At the r²SCAN level, Pb₂HgSe₂Cl₂ (space group #12) shows a V/N of 31.9 Å3/atom.

According to r2SCAN+D3(BJ), C₄H₃As₃ (space group #7) has a V/N of 16.6 Å3/atom.

At the HSEsol level, Y₃Ru₂In (space group #123) (uniaxially strained by -1% along [100]) shows a V/N of 21.1 Å3/atom.

At the HSE06+D3 level, ordered Ga₀.₈₇₅Al₀.₁₂₅S (space group #156) (+1% equibiaxial strain in (0001)) shows a V/N of 22.3 Å3/atom.